Task: estimate the rev-vdW-DF2 result for the reaction cyclo[C(CH2CH3)(SiCl3)CHCHCHCH]* → (EtCp)* + SiCl3* on Ru/Si-terminated CsCl-type RuSi(110) (remark: not checked against measurements).
Answer: reaction energy (each species adsorbed separately) -1.48 eV

Q: What does rev-vdW-DF2 give for the elementary step *Al(N(CH3)2)2Br → *Al(N(CH3)2)Br + *N(CH3)2 over the Al-terminated Al3Ta (110) facet (remark: this method puts whole depositions too far uphill)?
A: The reaction energy (each species adsorbed separately) is 0.36 eV.

Task: estimate the optB88-vdW//rev-vdW-DF2 result for the surface dissociation step CH3CH2CH2C* + * → CH3CH2CHC* + H* on Ni/Si-terminated NiSi(111) (remark: not checked against measurements).
Answer: reaction energy (each species adsorbed separately) -0.32 eV

Task: estimate the RPBE//rev-vdW-DF2 result for the reaction Ir(CH3NC(CH2)NCH3)(CO)2* → Ir(CO)2* + CH3NC(CH2)NCH3* on Si-terminated IrSi(011) (axes b < a < c) (remark: this method puts whole depositions too far uphill).
Answer: reaction energy (each species adsorbed separately) -0.49 eV

Task: estimate the r2SCAN+rVV10 result for the reaction [C4H11O3P]* + Ru(tmm)(CO)3 → [C4H11O3P]Ru(tmm)(CO)2* + CO (Ru(tmm)(CO)3 = tricarbonyl(trimethylenemethane)ruthenium) at a full inhibitor layer of butylphosphonic acid (bound by BuPO3H2 + OH* → PC4H10O3* + H2O; 3.4 per nm²) on amorphous TiO2 with 4.1 OH/nm² (1.46 nm² cell) (remark: not checked against measurements; one patch of a glass that a learned potential made).
Answer: reaction energy (from the separated reactants to the adsorbed products) 0.70 eV

Q: What does rev-vdW-DF2 give for the reaction Si2H6* → 2 SiH3* on Si-terminated C54-TiSi2(111) precovered with 10.3 Cl per nm² (1.36 nm² cell) (remark: not checked against measurements; the surface itself rearranges; the layer rearranges into a lower form than its reference; an adsorbed state may be short-lived; it may split as it lands; the layer has a lower arrangement that the search missed; may include a further rebuilding of the surface)?
A: The reaction energy (each species adsorbed separately) is 0.72 eV.

Task: estimate the optB88-vdW//rev-vdW-DF2 result for CHC* dissociation into CH* and C* on Cu(111) (remark: not checked against measurements).
Answer: reaction energy (each species adsorbed separately) 2.46 eV

Q: What does RPBE//rev-vdW-DF2 give for splitting of CCCC(ads) into 2 C2(ads) fragments over Si-terminated tetragonal WSi2 (112) (remark: not checked against measurements)?
A: The reaction energy (each species adsorbed separately) is 0.77 eV.

Task: estimate the r2SCAN+rVV10//rev-vdW-DF2 result for the step H2* + I* → HI* + H* on the (321) facet of Mo (remark: not checked against measurements).
Answer: reaction energy (each species adsorbed separately) 1.52 eV

Q: What does r2SCAN+rVV10//rev-vdW-DF2 give for Al(CH3)2F* dissociation into Al(CH3)F* and CH3* on Rh(111) (remark: this method puts whole depositions too far uphill; the slab's lower magnetic state isn't used)?
A: The reaction energy (each species adsorbed separately) is -0.19 eV.

Task: estimate the r2SCAN+rVV10 result for the reaction Si-Si + NH3 → Si-NH2 + H-Si of one molecule with one Si-Si bond in Si40C44H60 model of a-SiC:H at 42 at% H (at one 2.21 Å bond picked as typical, with the attacked Si bonded to 1 H, 2 C and 1 Si, and the leaving Si to 3 C and 1 Si at angles of 88°, 100° and 115° to the bond) (remark: this method missed its lab check on reaction energies; the glass is a bond-switching model; other bonds change too; the attacked bond doesn't fully break).
Answer: reaction energy (from the free gas and the empty glass, negative if favourable) 1.08 eV

Task: estimate the rev-vdW-DF2 result for CFCOH(a) → CFCO(a) + H(a) on the Ru(0001) facet (remark: not checked against measurements).
Answer: reaction energy (each species adsorbed separately) -0.26 eV

Task: estimate the optB88-vdW//r2SCAN+rVV10 result for the reaction Mo(CO)5* + H2 → Mo(CO)5(H2) (which leaves the surface) on amorphous MoO3 with 4.1 OH per nm² (a model of molybdenum's native oxide), carrying the product of Mo(CO)6 → Mo(CO)5* + CO (1.46 nm² cell) (remark: not checked against measurements; one patch of a glass that a learned potential made; the precursor's own reaction is doubtful).
Answer: reaction energy (from the separated reactants to the separated products) 1.00 eV

Task: estimate the RPBE//rev-vdW-DF2 result for the surface dissociation step SiH3* + * → SiH2* + H* on Co/Si-terminated CoSi(100) (remark: not checked against measurements).
Answer: reaction energy (each species adsorbed separately) 0.06 eV

Q: What does HSE06-D3(BJ)//r2SCAN+rVV10 give for the reaction O-H* + SiMe(NMe2)3 → O-SiMe(NMe2)2* + HNMe2 (SiMe(NMe2)3 = tris(dimethylamino)(methyl)silane) on amorphous HfO2 with 6.7 OH/nm² (1.19 nm² cell) (remark: not checked against measurements; one patch of a glass that a learned potential made)?
A: The reaction energy (from the separated reactants to the adsorbed products) is -1.85 eV, the reaction energy (from the separated reactants to the separated products) is -1.23 eV, the reaction energy (from the separated reactants to the separated products, with the surface annealed) is -1.37 eV and the desorption energy of the gaseous product is 0.61 eV.

Task: estimate the rev-vdW-DF2//r2SCAN+rVV10 result for the reaction toluidine → C7H8N* + H* (by N-H scission, opening one of the surface's Si-N bonds; toluidine = p-toluidine) on amorphous Si3N4 with 4.3 NH2 and 4.3 NH per nm² (1.16 nm² cell) (remark: not checked against measurements; its edge-sharing tetrahedra may be unusually reactive; one patch of a glass that a learned potential made; the slab has a lower form).
Answer: reaction energy (from the separated reactants to the adsorbed products) -1.11 eV